With r²SCAN+U, we obtain for Fe2Si2O7 (C2/m, No. 12) (element: Li) an average binding energy per Li atom in the voids of 2.36 eV, an average Li insertion potential vs. Li metal of 2.36 V, a volumetric swelling on lithium uptake of 33.5 %, an incorporated Li content x (atoms/f.u.) of 2 and an E_hull of the Li-filled phase (that phase excluded from the hull) of 63 meV per atom.